With PET-OMat-S (machine-learned potential), we obtain for RuPtCu₂Al₄ (Cmm2) a bulk modulus K of 160 GPa.